| Compound | Space group | Functional | Bulk modulus [GPa] |
|---|---|---|---|
| Cu3Pt5 | R-3m | BEEF-vdW | 185 |